DFT results

| Crystal | Space group | Functional | Density of states within about 0.4 eV of the Fermi energy [states/eV per atom] |
|---|---|---|---|
| MgY3Si2 | P4/mmm | DFT-LDA | 0.907 |